amorphous Ga-Zn oxide (Ga:Zn = 1:5), Ga atom (bonded to 4 O; 3.36 Å from the defect) at interstitial H (charge -1; as H on metal; nearest metals Zn at 1.7 Å, Zn at 1.8 Å, Zn at 2.6 Å, Zn at 3.3 Å and Zn at 3.3 Å) by HSE06 on r²SCAN geometries (remark: such values missed their lab check; a learned potential made the glass; usually not the lowest form at this charge) -> C_Q(⁷¹Ga) 10.3 MHz
4H-SiC, B incorporated on the Si sublattice next to As incorporated on the Si sublattice (B(Si)–As(Si)), lowest formation energy configuration for each q by HSE (remark: not checked against measurements) -> V_rel (q = 0) -4.7 Å3, strain derivative of the formation energy in charge state 0 under tensile biaxial strain in the (001) plane 126 meV/%, strain derivative of the defect formation energy for uniaxial stress along [100] (tensile strain positive), charge state 0, minimum over defect orientations 49 meV/%, strain derivative of the defect formation energy for uniaxial stress along [100] (tensile strain positive), charge state 0, maximum over defect orientations 51 meV/%
an isolated pair of neutral Pt and Au atoms, lowest electronic state found by scalar-relativistic r²SCAN -> energy separation of the two lowest-lying electronic configurations found at an internuclear distance of 1.3 Å 0.53 eV, energy separation of the two lowest-lying electronic configurations found at an internuclear distance of 1.4 Å 0.88 eV, energy separation of the two lowest-lying electronic configurations found at an internuclear distance of 1.5 Å 0.72 eV, energy separation of the two lowest-lying electronic configurations found at an internuclear distance of 1.6 Å 0.45 eV, energy separation of the two lowest-lying electronic configurations found at an internuclear distance of 1.8 Å 0.15 eV, energy separation of the two lowest-lying electronic configurations found at an internuclear distance of 2 Å 0.04 eV
InGaZnO4 (amorphous), O atom (bonded to 1 In, 1 Ga and 1 Zn; 2.80 Å from the defect) at an O vacancy holding two H (charge 0; as two H on metals; the missing O was bonded to 2 In, 1 Ga and 1 Zn; nearest metals In at 2.1 Å, Zn at 2.2 Å, Ga at 2.3 Å, In at 2.6 Å and Zn at 3.0 Å) by r²SCAN (remark: such values missed their lab check; a learned potential made the glass) -> C_Q(¹⁷O) 4.77 MHz, asymmetry η_Q of the quadrupole coupling tensor 0.66
amorphous 1:3:2 indium-gallium-zinc oxide, O atom (neighbours Ga at 1.87 Å (which has 4 O), Ga at 1.95 Å (5 O), In at 2.25 Å (5 O); H at 2.21 Å; 2.21 Å from the defect) at interstitial H (charge 0; as H on metal; nearest metals Zn at 1.9 Å, In at 2.2 Å, Ga at 2.2 Å, Ga at 3.1 Å and Ga at 3.3 Å) by r²SCAN (remark: a learned potential made the glass; the structure isn't a minimum in HSE06; this form is never the stable one in HSE06) -> site-projected s spin magnetisation (PAW sphere) 0.005 electrons, atomic p spin population (PAW sphere) 0.117 electrons
CoSi2 in No. 225, suspended (100)-oriented film, 0.71 nm in thickness,, 5 atomic layers thick, Si-terminated top and bottom, top side covered with 7.1 ordered O adatoms per nm², current in the [011] direction at 300 K by r²SCAN (remark: not checked against measurements) -> G_ball/W (ΔE_F = -0.2 eV) 6.25 G₀/nm, G_ball/W (ΔE_F = -0.1 eV) 6.32 G₀/nm, G_ball/W (ΔE_F = +0.1 eV) 5.75 G₀/nm, G_ball/W (ΔE_F = +0.2 eV) 5.59 G₀/nm
gas-phase dissociative electron attachment e⁻ + Ge(SMe)4 → Ge(SMe)3⁻ + SMe by B2GP-PLYP-D3(BJ)//ωB97X-D3(BJ) (remark: not checked against measurements) -> minimum energy thermochemically required for the reaction at 0 K 0.53 eV
substitutional H on the Se site in freestanding 1T-PtSe2 monolayer by HSE (remark: such sites, shapes and spins missed their lab check) -> total spin magnetization for charge state +1 0.0 Bohr magnetons, distance from H to the nearest Pt atom, charge state q = +1 1.63 Å, Bader charge of H for the defect in charge state +1 -0.11 e, total spin magnetization for charge state 0 1 Bohr magnetons, distance from H to the nearest Pt atom, charge state q = 0 1.58 Å, Bader charge of H for the defect in charge state 0 -0.06 e
Y in place of Hf paired with a vacancy of O at the 180° domain wall on (010) in polar orthorhombic (Pca21) HfO2, with the tetragonal pattern reversed and the polar layers in register, which is locally Pbca, charge +1, defect at (0, 0, 0) and (-0.25, -0.25, -0.25) of the non-polar parent's cell, 3-fold O site, one defect per 53 Å² of wall by r²SCAN on r²SCAN+rVV10 geometries (remark: not checked against measurements; uncorrected for its images' field, which can attract the wall) -> defect binding energy at the domain wall, where positive values favor binding -0.012 eV, magnitude of the energy change of the defect from one domain to the other 0.637 eV
two-atom system of uncharged Mo and Os in free space, lowest-energy spin-unrestricted solution found by scalar-relativistic ωB97M-V (remark: unlike r2SCAN's) -> number of unpaired electrons (n_α − n_β) at r = 0.6 Å 2, number of unpaired electrons (n_α − n_β) at r = 1.2 Å 2
Si(100)-2×1 with the dangling bond of every dimer atom saturated by one F, etch step F2(g) → F (on a further Si) + F (on a further Si and its neighbour Si), with the surface's Si-Si parted (the first reaction of F2 near the C-Si dimer bond of (*Si)2(*SiF)CF; C in place of the reacting Si atom), cell area 1.18 nm² by RPBE//r²SCAN+rVV10 (remark: not checked against measurements) -> pre-reaction adsorption energy (negative = favorable) 0.17 eV, ΔE (separated reactants → product) -5.08 eV
polar orthorhombic (Pca21) Hf0.5Zr0.5O2 with Sc on 6.25% of the cation sites and compensating vacancies on 1.56% of the O sites, clamped to the polar phase's (111) plane at -3% biaxial strain, in its own lowest orientation, one quasi-random Hf15Zr15Sc2O63 cell by r²SCAN+rVV10 (remark: not checked against measurements) -> minimum pseudocubic lattice parameter 4.996 Å, pseudocubic lattice parameter b_pc, with a_pc ≤ b_pc ≤ c_pc 5.028 Å, max(a_pc, b_pc, c_pc) 5.169 Å
amorphous HfO2 with 6.7 OH per nm², reaction O-H* + GaMe3 → O-GaMe2* + CH4 (GaMe3 = trimethylgallium), 1.19 nm² cell by r²SCAN+rVV10 (remark: one patch of a glass that a learned potential made) -> H–C separation at the saddle point for the bond that forms 1.38 Å, Ga–O separation at the saddle point for the bond that forms 1.93 Å, d_TS(O–H) of the bond cleaved in the reaction 1.25 Å, d_TS(Ga–C) of the bond cleaved in the reaction 2.21 Å, lower bound on the magnitude of the imaginary vibrational frequency at the transition state 1040 cm^-1, zero-point correction to the activation energy measured from the separated reactants -0.02 eV
Pca2_1 ZrO2 (111) slab in vacuum (5 cation layers), c-axis polarization, per 46 Å² cell: 2 extra OH⁻ on the positive side, 2 extra H⁺ on the negative side by r²SCAN on r²SCAN+rVV10 geometries (remark: not checked against measurements; sensitive to the arrangement of H) -> difference in vacuum energy level, positively poled face minus negatively poled face 0.02 eV
gaseous GeCl2(C2H4)⁺, doublet, cation of: dichloro(ethylene)germanium by ωB97X-D3(BJ) -> zero point energy (ZPE) 1.538 eV
a free-standing (110) film of 8 cation layers cut from monoclinic (P21/c) Hf0.5Zr0.5O2, Hf and Zr in alternate planes, at -3% biaxial strain, bare by r²SCAN+rVV10 (remark: not checked against measurements) -> effective coordination number CN_eff for cation plane 7, starting from the termination with the higher vacuum level 6.6, effective coordination number CN_eff for cation plane 8, starting from the termination with the higher vacuum level 5.3
wurtzite GaN in P63mc, vacancy on Ga's site, charge -3, no free-carrier scattering, 1e20 defects/cm³ by HSE06 (partly with r²SCAN force constants) + T-matrix and Boltzmann transport (remark: the same calculation in r2SCAN missed its lab check on dopants that give free carriers; the defect's scattering is probably a little low; a lower structure may have been missed; this charge state may not be the stable one) -> κ_L (⊥ c, 300 K) 94.1 W/(m·K), lattice contribution to the thermal conductivity in the c direction at room temperature 89.0 W/(m·K)
iridium (111) surface with adsorbed CHC, supercell area of 1.03 nm² by RPBE//rev-vdW-DF2 (remark: the surface itself rearranges; at best metastable in rev-vdW-DF2; a forced packing, past saturation) -> mean energy of formation per adsorbate from CH4(g) and H2(g) at 9.7 per nm² 4.40 eV
amorphous In-Ga oxide (In:Ga = 3:1), In atom (bonded to 4 O at 2.06 to 2.13 Å), defect-free, quenched sample 1 by r²SCAN (remark: such values missed their lab check, which had only other elements; a learned potential made the glass) -> quadrupole coupling constant C_Q of ¹¹⁵In -185 MHz, asymmetry η_Q of the quadrupole coupling tensor 0.73
α-cristobalite SiO2(101) with 4.9 single silanols per nm², reaction O-H* + TiBr4 → O-TiBr3* + HBr (first ligand exchange), 1.63 nm² cell by transition-state theory on HSE06-D3(BJ)//r²SCAN+rVV10 with a ωB97M-V cluster correction (remark: r2SCAN+rVV10 missed its lab check on barriers) -> log10 of the gas-surface reaction rate per available site (s⁻¹) at a reactant partial pressure of 1 Torr and 100 °C 1.4, log10 of the gas-surface reaction rate per available site (s⁻¹) at a reactant partial pressure of 1 Torr and 200 °C 1.0, log10 of the gas-surface reaction rate per available site (s⁻¹) at a reactant partial pressure of 1 Torr and 300 °C 0.7, log10 of the gas-surface reaction rate per available site (s⁻¹) at a reactant partial pressure of 1 Torr and 400 °C 0.6, log10(k_f/s⁻¹) at 100 °C starting from the adsorbed pre-reaction complex 3.5, log10(k_f/s⁻¹) at 200 °C starting from the adsorbed pre-reaction complex 5.3
clean (010) face of orthorhombic NiSi (Pnma, shortest axis b), Mo atom (bonded to 5 Cl, and to 2 Si of the surface) of intact adsorbed MoCl5, at a coverage of 0.89/nm² by r²SCAN ΔSCF on r²SCAN+rVV10 geometries (remark: its lab check passed, but had no case like this; the thin slab distorts; the surface is metastable, as it has a lower form; partly dissociated, with a bond stretched by over 18%; its calibration, in a metal, may not carry over; at best metastable, as a reacted form is lower; about the mean of a spin-split line; less sure for a transition metal in a compound) -> Mo 3d5/2 core-level binding energy (CLBE, Fermi-level reference, aligned to one measured peak) 228.59 eV
aqueous reaction Si(CH3)(OCH3)2(CH2OC(O)(C(CH3)(=CH2))) + H2O → Si(OH)(CH3)(OCH3)(CH2OC(O)(C(CH3)(=CH2))) + CH3OH, solutes in molecular (undissociated) form, 1 M in pure water, implicit solvation only by PBE0-D3(BJ)/SMD//B3LYP-D4 (remark: checked against only a few measurements) -> Δ_rG(25 °C) -11.6 kJ mol⁻¹
gaseous TiCl2(NMe2)⁺, singlet, cation of: dichloro(dimethylamido)titanium by ωB97X-D3(BJ) -> q_Hirshfeld(Ti) 0.79 e, Hirshfeld partial charge on each chlorine atom -0.03 e, Hirshfeld (stockholder) charge on the dimethylamido moiety 0.27 e
bare W(110) slab, C atom (in CH3; bonded to 3 H, and to 3 W of the surface) of reacted AlMe2(OiPr) (split into C4H10AlO (on W) and CH3 (on W)), at a coverage of 0.88/nm² by PBEsol ΔSCF on r²SCAN+rVV10 geometries (remark: not checked against measurements; other products may be lower) -> ΔBE (C 1s, adsorbate-free surface WF added) vs. C bonded to 3 H and Al in the gas-phase DMAI monomer, AlMe2(OiPr) -0.21 eV
gaseous YCp3, name: tris(cyclopentadienyl)yttrium by ωB97X-D3(BJ) -> zero point energy (ZPE) 6.920 eV
substitutional Ni at the Si site 2.1 Å below the Sc-terminated ScSi(010) surface, axes c < a < b by rev-vdW-DF2 (remark: this method missed its lab check on pure metals) -> substitutional formation energy referenced to ferromagnetic solid Ni and to solid Si 0.64 eV
In2O3 (amorphous), O atom (bonded to 4 In; 3.35 Å from the defect) at interstitial H (charge -1; as H on metal; nearest metals In at 1.8 Å, In at 1.9 Å, In at 3.2 Å, In at 3.3 Å and In at 3.4 Å) by r²SCAN (remark: such values missed their lab check; a learned potential made the glass; usually not the lowest form at this charge; includes a lasting rearrangement of the glass) -> C_Q(¹⁷O) -4.27 MHz, asymmetry η_Q of the quadrupole coupling tensor 0.39
dissociative electron ionisation of an isolated AlF(OH) molecule into AlF⁺, neutral OH and 2 outgoing electrons by ωB97M-V//ωB97X-D3(BJ) (remark: not checked against measurements) -> minimum energy thermochemically required for the reaction at 0 K 12.84 eV
the Σ11 (554)/(-1-18)[1-10] asymmetric tilt grain boundary in bcc Ta by GGA-PBEsol (remark: the same calculation in r2SCAN missed its lab check; may depend on the cell's size) -> GB energy 1.527 J/m²
gas-phase reaction Hf(vinyl)4 → Hf(vinyl)3 + vinyl by ωB97M-V//PBE0-D3(BJ) (remark: not checked against measurements) -> BDE_298 352.9 kJ mol⁻¹, free energy change ΔG for the reaction at 298 K, 1 bar 305 kJ mol⁻¹, free energy change ΔG for the reaction at 500 K, 1 bar 269 kJ mol⁻¹, free energy change ΔG for the reaction at 700 K, 1 bar 232 kJ mol⁻¹
surface reaction Al(CH3CH(CH2)CH3)(acac)(ads) → Al(CH3CH(CH2)CH3)(ads) + acac(ads) on CoAl(110) with Al/Co termination, acac: acetylacetonate by rev-vdW-DF2 (remark: the saddle has no imaginary mode on a rigid slab; DFT didn't follow the whole path) -> d_TS(Al-O), breaking bond 2.38 Å, net Bader charge of the adsorbate at the transition state -1.05 e, zero-point vibrational energy correction to the forward reaction barrier -0.03 eV
the reaction SiH2OH* → SiH2* + OH* on Ru(10-15) by harmonic transition-state theory on optB88-vdW//rev-vdW-DF2 (remark: the same calculation in rev-vdW-DF2 missed its lab check on barriers; the barrier may be far too high, as the path may not begin at the reactant's lowest pose) -> 300 °C reverse rate constant per site at unit coverages, log10(k/s⁻¹) 4.0